Simulation summary

InCu in Pmma / mBEEF (remark: doubtful: it includes the strain energy of another functional's geometry) / enthalpy of formation: 0.1 eV atom⁻¹
TiOsIrAl in F4̄3m / RPA@r²SCAN / enthalpy of formation: -0.9 eV atom⁻¹
Pt₂CdCu in P4mm / r²SCAN-L / enthalpy of formation: -0.1 eV atom⁻¹
Rb3HCl2 in P-3m1 / GAM / enthalpy of formation: -1.3 eV atom⁻¹
CsTlSnF₆ in P312 / DFT (PBEsol) / enthalpy of formation: -2.5 eV atom⁻¹
InSe in F4̄3m / PET-MAD-S 1.6 (machine-learned potential) (remark: doubtful: it includes the strain energy of another functional's geometry) / enthalpy of formation: -0.3 eV atom⁻¹; vs observed: InSe (phase not stated): formation enthalpy -120 kJ/mol
Ta₂Mo₂S₇Se in P3m1 / r²SCAN-L (remark: doubtful: it includes the strain energy of another functional's geometry) / enthalpy of formation: -1.0 eV atom⁻¹
CaLaAsSe in R3m / DFT (PBEsol) / enthalpy of formation: -1.7 eV atom⁻¹
CsNO₂ in Imm2 / HSE06 hybrid DFT / enthalpy of formation: -0.9 eV atom⁻¹; vs observed: CsNO2 (Pm-3m): formation enthalpy -369.45 kJ/mol (298.15 K)
Mg3SSe2 in Immm / LDA+SOC (remark: doubtful: it includes the strain energy of another functional's geometry) / enthalpy of formation: -1.4 eV atom⁻¹
TiMo₅Pt₂ in P4̄m2 / BEEF-vdW / enthalpy of formation: -0.2 eV atom⁻¹
ScTiCuGa in P4mm / MACE-MPA-0 (machine-learned potential) (remark: doubtful: it relaxed to a cell whose proportions differ from the given one's by over 8%) / enthalpy of formation: -0.3 eV atom⁻¹
Ti₂Au₃Ag in P4mm / DFT-LDA (remark: doubtful: it includes the strain energy of another functional's geometry) / enthalpy of formation: -0.4 eV atom⁻¹
BaGa₃Si in I4mm / r2SCAN meta-GGA / enthalpy of formation: -0.4 eV atom⁻¹
Ir₂ZnGe in Fm3̄m / r2SCAN meta-GGA / enthalpy of formation: -0.2 eV atom⁻¹
Cd₃HgSe₃Te in Cm / DFT-LDA / enthalpy of formation: -0.3 eV atom⁻¹
ZrBr₄ in P2/c / r²SCAN+D3(BJ) / enthalpy of formation: -1.8 eV atom⁻¹; vs observed: ZrBr4 (Pa-3): formation enthalpy -803 kJ/mol (298 K)
Hf₂Ti₂Al₃ in P6/mmm / r2SCAN meta-GGA / enthalpy of formation: -0.3 eV atom⁻¹
AgSn in Pmma / HSE06 hybrid DFT (remark: doubtful: it includes the strain energy of another functional's geometry) / enthalpy of formation: 0.1 eV atom⁻¹
Sn5Si3 in Cm / MS0 (remark: doubtful: it includes the strain energy of another functional's geometry) / enthalpy of formation: 0.2 eV atom⁻¹
LaYMn2Co2P4 in C222 / OFR2 (remark: doubtful: it includes the strain energy of another functional's geometry) / enthalpy of formation: -1.0 eV atom⁻¹
Ti₃TaAl₄ in C2 / r²SCAN+SOC (remark: doubtful: it includes the strain energy of another functional's geometry) / enthalpy of formation: -0.3 eV atom⁻¹
MgPtGa₃ in I4mm / vdW-DF2 / enthalpy of formation: -0.3 eV atom⁻¹
Ti4GaGeN2 in P-6m2 / r²SCAN+D3(BJ)-ATM / enthalpy of formation: -1.4 eV atom⁻¹
BeMg3O4 in I-42m / RPA@r²SCAN / enthalpy of formation: -2.9 eV atom⁻¹
ZrTiPt2Cu2In2 in P-4m2 / r2SCAN meta-GGA / enthalpy of formation: -0.6 eV atom⁻¹
SrPbF6 in Fm-3m / SevenNet-0 (machine-learned potential) / enthalpy of formation: -2.7 eV atom⁻¹
CaNiAsN in P4/nmm / HSE06 hybrid DFT / enthalpy of formation: -0.7 eV atom⁻¹
Cd₃Zn₂Se₂S₂Te in Imm2 / r²SCAN+SOC (remark: doubtful: it includes the strain energy of another functional's geometry) / enthalpy of formation: -0.8 eV atom⁻¹
VTaMoRu in P4mm / DFT-LDA (remark: doubtful: it includes the strain energy of another functional's geometry) / enthalpy of formation: -0.3 eV atom⁻¹
CeTaSbO in P4/nmm / HSE06 hybrid DFT / enthalpy of formation: -2.0 eV atom⁻¹
PtAsS in Pmn21 / SevenNet-l3i5 (machine-learned potential) / enthalpy of formation: -0.4 eV atom⁻¹